Computed values

GLLB-SC predicts that Al3B5N8 [Cm, No. 8] has a CBM effective mass of 0.43 m0.

r2SCAN+rVV10 gives MgSn3Zn2O6 [P3m1] a CBM effective mass of 0.59 m0.

DFT (r2SCAN) predicts that delafossite ScCuO2 [R-3m, No. 166] (under an applied pressure of 1.5 GPa) has a CBM effective mass of 0.69 m0.

DFT (PBE) predicts that CdZn3Se4 [Pmm2] (+1.2% biaxial strain in the (100) plane) has a CBM effective mass of 0.08 m0.

DFT (r2SCAN) gives InGa2AlO6 [R3, No. 146] (+3% [0001] uniaxial strain) a CBM effective mass of 0.27 m0.

DFT (PBEsol) gives MgGeN2 [P3m1] (remark: doubtful: the gap is so narrow that the bands may be inverted) a CBM effective mass of 0.10 m0.

DFT (PBE) gives Sc2TaNbO8 [P2] (+6.75% shear strain between [010] and [100]) a CBM effective mass of 2.33 m0.

DFT (PBE) predicts that lanthanum arsenate [Cmc21, No. 36] has a CBM effective mass of 0.65 m0.

DFT (PBEsol) predicts that SnPbZrHfO6 [Imm2] has a CBM effective mass of 0.32 m0.

revPBE+D3(BJ) predicts that tin monoxide [Pmn21, No. 31] (remark: doubtful: it relaxed to a cell whose proportions differ from the given one's by over 8%) has a CBM effective mass of 0.29 m0.

DFT (LDA) predicts that YAl6InN8 [C2/m, No. 12] (under an applied pressure of 12 GPa) has a CBM effective mass of 0.35 m0.

DFT (PBEsol) gives TiSiO4 [Cmmm] (at 5 GPa) a CBM effective mass of 0.82 m0.

DFT (PBE) predicts that Ca3In2N4 [C2/c] has a CBM effective mass of 0.16 m0.

DFT (LDA) gives CSi2O6 [C2, No. 5] a CBM effective mass of 0.54 m0.

DFT (PBEsol) predicts that Hf2ZrTiO8 [Cm, No. 8] ((010)-plane biaxial strain: -2%) has a CBM effective mass of 0.89 m0.

PBE+D3(BJ) gives GaBAsSb [R3m, No. 160] a CBM effective mass of 0.30 m0.

PBE+D3 predicts that HgZn3Te4 [P3m1, No. 156] has a CBM effective mass of 0.05 m0.

SCAN gives Al2GaAs3 [I-4m2, No. 119] ((110)-plane biaxial strain: +3%) a CBM effective mass of 0.09 m0.

mBJ gives InGaO3 II ((0001)-plane biaxial strain: -2%) a CBM effective mass of 0.32 m0.

DFT (PBEsol) predicts that GeSi3O8 [C2/m, No. 12] ((100)-plane biaxial strain: -0.75%) has a CBM effective mass of 0.45 m0.

DFT (LDA) predicts that magnesium fluoride [P3121, No. 152] has a CBM effective mass of 2.50 m0.

DFT (PBE) gives Be3ZnO4 [Amm2, No. 38] (+2.25% [010] uniaxial strain) a CBM effective mass of 0.46 m0.

PBE+D3 gives 4H-silicon carbide ((0001)-plane biaxial strain: +3%) a CBM effective mass of 0.33 m0. In experiments on unstrained SiC (4H, P63mc), the electron mass is 0.36 m_e (300 K).

DFT (PBE) predicts that LaCuAsCl [R3m] has a CBM effective mass of 1.19 m0.